DFT results

[HSE06] normal spinel magnesium aluminum oxide, Sb at the Al position, with the pure elements as reservoirs (remark: not checked against measurements): formation energy for E_F in the middle of the band gap = 7.14 eV, most stable charge state with the Fermi level at midgap = 2 e, formation energy at the VBM for charge state +2 = -0.04 eV, formation energy at the VBM for charge state 0 = 8.18 eV, formation energy at the VBM for charge state -2 = 20.39 eV, formation energy at the VBM for charge state -3 = 27.15 eV
[HSE06] ZrSiO4 in I41/amd, Ca on Zr's site, with the pure elements as reservoirs (remark: a hybrid suits this metal reservoir poorly; not checked against measurements): formation energy for E_F in the middle of the band gap = 3.66 eV, most stable charge state with the Fermi level at midgap = -2 e, formation energy at the VBM for charge state 0 = 8.19 eV, formation energy at the VBM for charge state -2 = 10.12 eV
[r2SCAN+rVV10 with HSE06 band edges] MgZnSe2 in P-4m2, Be on Zn's site, an ordered alloy, with the pure elements as reservoirs (remark: not checked against measurements): formation energy for E_F in the middle of the band gap = 0.03 eV, most stable charge state with the Fermi level at midgap = 0.00 e
[HSE06] zinc-blende InP in F-43m, Ce on In's site, with the pure elements as reservoirs (remark: a hybrid suits this metal reservoir poorly; not checked against measurements): formation energy for E_F in the middle of the band gap = -1.64 eV, most stable charge state with the Fermi level at midgap = 0.00 e, formation energy at the VBM for charge state 0 = -1.64 eV
[HSE06] ordered Ga0.875Al0.125As in F-43m, F interstitial, an ordered alloy, with the pure elements as reservoirs (remark: a lower state may be missing; not checked against measurements): formation energy for E_F in the middle of the band gap = -2.50 eV, most stable charge state with the Fermi level at midgap = -1 e, formation energy at the VBM for charge state +1 = -2.10 eV, formation energy at the VBM for charge state -1 = -1.76 eV
[rev-vdW-DF2 with HSE06 band edges] Al2SbAs in P-4m2, interstitial Na, an ordered alloy, with the pure elements as reservoirs (remark: a lower state may be missing; not checked against measurements): formation energy for E_F in the middle of the band gap = 0.27 eV, most stable charge state with the Fermi level at midgap = 1 e
[HSE06] ordered Ga0.25Al0.75P in P-43m, Ni interstitial, an ordered alloy, with the pure elements as reservoirs (remark: a lower state may be missing; a hybrid suits this metal reservoir poorly; not checked against measurements): formation energy for E_F in the middle of the band gap = 0.86 eV, most stable charge state with the Fermi level at midgap = 0.00 e, formation energy at the VBM for charge state +1 = -0.24 eV, formation energy at the VBM for charge state 0 = 0.86 eV
[r2SCAN with HSE06 band edges] ordered Ga0.75Al0.25P in P-43m, Gd at the Ga position, an ordered alloy, with the pure elements as reservoirs (remark: not converged with the cell's size; the guest's 4f shell is frozen; not checked against measurements): formation energy for E_F in the middle of the band gap = -0.08 eV, most stable charge state with the Fermi level at midgap = 0.00 e
[rev-vdW-DF2 with HSE06 band edges] BiSbTe3 in P2/m, W on Sb's site, an ordered alloy, with the pure elements as reservoirs (remark: an unsure finite-size correction; not checked against measurements): formation energy for E_F in the middle of the band gap = 2.10 eV, most stable charge state with the Fermi level at midgap = 0.00 e
[rev-vdW-DF2 with HSE06 band edges] luzonite Ga0.75Al0.25As, La at the Ga position, an ordered alloy, with the pure elements as reservoirs (remark: not converged with the cell's size; not checked against measurements): formation energy for E_F in the middle of the band gap = 0.44 eV, most stable charge state with the Fermi level at midgap = 0.00 e
[HSE06] Al7BN8 in Cm, Er at the B position, an ordered alloy, with the pure elements as reservoirs (remark: the guest's 4f shell is frozen; not checked against measurements): formation energy for E_F in the middle of the band gap = -2.24 eV, most stable charge state with the Fermi level at midgap = 0.00 e, formation energy at the VBM for charge state 0 = -2.24 eV
[r2SCAN+rVV10 with HSE06 band edges] rhombohedral bismuth(III) telluride in R-3m, Ba at the Bi position, with the pure elements as reservoirs (remark: not checked against measurements): formation energy for E_F in the middle of the band gap = -2.75 eV, most stable charge state with the Fermi level at midgap = -1 e
[r2SCAN+rVV10 with HSE06 band edges] alpha-arsenic(III) telluride, Li at the As position, on the 4i site with 3 Te neighbours at a mean 2.67 Å, with the pure elements as reservoirs (remark: not checked against measurements): formation energy for E_F in the middle of the band gap = -1.21 eV, most stable charge state with the Fermi level at midgap = -2 e
[r2SCAN+rVV10 with HSE06 band edges] ordered Mg0.75Cd0.25Te in P-43m, Sn at the Cd position, an ordered alloy, with the pure elements as reservoirs (remark: not checked against measurements): formation energy for E_F in the middle of the band gap = 1.52 eV, most stable charge state with the Fermi level at midgap = 0.00 e
[HSE06] zinc-blende GaP in F-43m, Sc on Ga's site, with the pure elements as reservoirs (remark: a hybrid suits this metal reservoir poorly; not checked against measurements): formation energy for E_F in the middle of the band gap = -0.54 eV, most stable charge state with the Fermi level at midgap = 0.00 e, formation energy at the VBM for charge state 0 = -0.54 eV
[r2SCAN with HSE06 band edges] ordered In0.25Al0.75As in P-43m, Au at the In position, an ordered alloy, with the pure elements as reservoirs (remark: not checked against measurements): formation energy for E_F in the middle of the band gap = 2.13 eV, most stable charge state with the Fermi level at midgap = -1 e
[HSE06] c-boron phosphide, Er at the B position, with the pure elements as reservoirs (remark: not converged with the cell's size; the guest's 4f shell is frozen; not checked against measurements): formation energy for E_F in the middle of the band gap = 5.26 eV, most stable charge state with the Fermi level at midgap = 0.00 e, formation energy at the VBM for charge state +1 = 4.97 eV, formation energy at the VBM for charge state 0 = 5.26 eV
[rev-vdW-DF2 with HSE06 band edges] rocksalt lead(II) selenide, Li at the Pb position, with the pure elements as reservoirs (remark: not checked against measurements): formation energy for E_F in the middle of the band gap = -0.91 eV, most stable charge state with the Fermi level at midgap = -1 e
[HSE06] ordered Sc0.125Al0.875N in Cm, Ce at the Al position, an ordered alloy, on the 2a site with 4 N neighbours at a mean 1.91 Å, with the pure elements as reservoirs (remark: a hybrid suits this metal reservoir poorly; not checked against measurements): formation energy for E_F in the middle of the band gap = 1.18 eV, most stable charge state with the Fermi level at midgap = 0.00 e, formation energy at the VBM for charge state +1 = -1.31 eV, formation energy at the VBM for charge state 0 = 1.18 eV, formation energy at the VBM for charge state -1 = 6.24 eV
[rev-vdW-DF2 with HSE06 band edges] Y3Al5O12 garnet, Ba at the Al position, on the 24d site with 4 O neighbours at a mean 1.77 Å, with the pure elements as reservoirs (remark: a lower state may be missing; not converged with the cell's size; not checked against measurements): formation energy for E_F in the middle of the band gap = 6.21 eV, most stable charge state with the Fermi level at midgap = -1 e
[r2SCAN+rVV10 with HSE06 band edges] zincblende aluminum antimonide, Rh at the Al position, with the pure elements as reservoirs (remark: not checked against measurements): formation energy for E_F in the middle of the band gap = 2.00 eV, most stable charge state with the Fermi level at midgap = 0.00 e
[rev-vdW-DF2 with HSE06 band edges] Al4Sb3As in P-43m, interstitial Ar, an ordered alloy, with the pure elements as reservoirs (remark: a lower state may be missing; not checked against measurements): formation energy for E_F in the middle of the band gap = 3.05 eV, most stable charge state with the Fermi level at midgap = 0.00 e
[HSE06] As2Se3 in C2/m, Te on Se's site, on the 4i site with 3 As neighbours at a mean 2.62 Å, with the pure elements as reservoirs (remark: a lower state may be missing; not checked against measurements): formation energy for E_F in the middle of the band gap = 0.17 eV, most stable charge state with the Fermi level at midgap = 0.00 e, formation energy at the VBM for charge state 0 = 0.17 eV
[rev-vdW-DF2 with HSE06 band edges] sphalerite-type cadmium telluride, Na interstitial, with the pure elements as reservoirs (remark: a lower state may be missing; not checked against measurements): formation energy for E_F in the middle of the band gap = -0.85 eV, most stable charge state with the Fermi level at midgap = 1 e